{"compound": "Al4Li9", "space_group": "No. 12", "system": "r2SCAN-optimized geometry with lattice parameters b < c < a", "method": "r2SCAN + Boltzmann transport with a constant mean free path", "remark": "not checked against measurements", "[ρ(B) − ρ(0)]/ρ(0) (orbital, B ⊥ J, mean of three axes, Bλ = 100 T nm) [%]": 2.2, "[ρ(B) − ρ(0)]/ρ(0) (orbital, B ⊥ J, mean of three axes, Bλ = 1000 T nm) [%]": 47, "orbital Δρ/ρ (B ∥ I, three-axis average, Bℓ = 100 T nm) [%]": 0.82, "orbital Δρ/ρ (B ∥ I, three-axis average, Bℓ = 1000 T nm) [%]": 15}
{"compound": "Al2BaGe2", "space_group": "No. 139", "system": "relaxed using the r2SCAN functional", "method": "PBEsol + Boltzmann transport with a constant mean free path", "remark": "not checked against measurements", "[ρ(B) − ρ(0)]/ρ(0) (orbital, B ⊥ J, mean of three axes, Bλ = 100 T nm) [%]": 3.1, "[ρ(B) − ρ(0)]/ρ(0) (orbital, B ⊥ J, mean of three axes, Bλ = 1000 T nm) [%]": 88, "orbital Δρ/ρ (B ∥ I, three-axis average, Bℓ = 100 T nm) [%]": 0.74, "orbital Δρ/ρ (B ∥ I, three-axis average, Bℓ = 1000 T nm) [%]": 10}